rhombohedral Cr2AlNbSe6 (R3), +1.5% equibiaxial strain in (0001), other strain components zero by HSE => maximum spin magnetic moment on a single atom 3.070 μB